[an optimally tuned hybrid (PBE-based)] orthorhombic Cd4Te3Se [Pmm2]: optimally tuned α_SR = 33.5 %, second central moment of the Wannier function used in the tuning procedure = 3.59 Å²
[r2SCAN] hexagonal TmScIn [P6_3/mmc]: E_form = -0.5 eV per atom
[PBEsol] ZrTiC [Imma], (001) surface: E_surf = 2.0 J/m2
[r2SCAN+rVV10] Li2Nb5C3 [R-3m], (0001) surface: E_surf = 1.1 J/m2
[r2SCAN] hexagonal Ti2CdN [P6_3/mmc], spin-orbit: if heavy: phonon-limited resistivity along the most conductive direction at 300 K = 19.82 μΩ cm, ρ_max/ρ_min over crystal directions = 1.47, phonon contribution to the resistivity at 77 K from Ziman's formula with the r2SCAN functional and any spin-orbit coupling (SOC) correction = 2.22 μΩ cm, temperature coefficient of the phonon-limited resistivity at 300 K (r2SCAN, with any spin-orbit correction) = 0.417 % per K, electron transport relaxation time τ_tr at 300 K (Drude model, r2SCAN, incl. any SOC correction) = 15.2 fs, r²SCAN intraband plasma frequency with spin-orbit coupling correction, if any = 3.81 eV
[HSE06] BiSc3S6 [Fdd2]: computed minimum direct band gap = 2.46 eV
[r2SCAN+rVV10] Cu2TeS [P-4m2]: phonon MFP at 50% of cumulative κ_L at 300 K from the Boltzmann transport equation with r2SCAN = 50.6 nm, four-phonon scattering fraction for heat-carrying modes at 300 K from the Boltzmann transport equation with r2SCAN = 20.7 %
[TASK] monoclinic Na2ZnSnO4 [Pc]: computed difference between the minimum direct gap and the fundamental gap with the TASK functional = 0.00 eV
[r2SCANh] KLaO2 [R-3m]: computed E_g = 5.0 eV
[DD-r2SCANH with spin-orbit coupling] MgZnO2 [Pmc21]: bandgap difference (lowest direct − fundamental, DD-r2SCANH) = 0.00 eV
[r2SCAN] tetragonal Sm5Ir2Tl [I4/mcm], spin polarisation off: atomic volume = 27 A^3/atom
[r2SCAN+U] monoclinic KCu2Mg2V3O12 [C2/c]: site magnetic moment (max.) = 0.74 Bohr magnetons, magnetization = 0.00 T, energetic preference for ferromagnetism over the lowest-lying alternative ordering = -6 meV per magnetic atom
[r2SCAN+rVV10 with the gap of G₀W₀@r2SCAN, with independent particles] β-Mg2Si, gap: G0W0, wavelength: 365, period: 100, width: 30, height: 150: refractive index n of the film at 365 nm = 4.98, thin-film extinction coefficient (k) at λ = 365 nm = 4.84
[r2SCAN] orthorhombic NbIrGe [Pnma]: shear modulus G = 103 GPa, Young's modulus = 271 GPa
[r2SCAN] tetragonal Ga2SiSe [I-42d]: lattice thermal conductivity along the a axis at 300 K from the Boltzmann transport equation with r2SCAN = 11.78 W/(m·K), BTE-calculated b-direction phonon thermal conductivity κ_ph at 300 K in r2SCAN = 11.78 W/(m·K), lattice thermal conductivity along the c axis at 300 K (BTE, r2SCAN) = 10.69 W/(m·K), phonon MFP at 50% of cumulative κ_L at 300 K from the Boltzmann transport equation with r2SCAN = 114.3 nm, Tr(κ_L)/3 of the isotopically pure material at 300 K (BTE, r2SCAN functional) = 11.69 W/(m·K), four-phonon scattering fraction for heat-carrying modes at 300 K from the Boltzmann transport equation with r2SCAN = 9.4 %
[DD-RSH-CAM with spin-orbit coupling] ZnAlON [P3m1]: computed DD-RSH-CAM E_g(min. direct) − E_g(fundamental) = 0.00 eV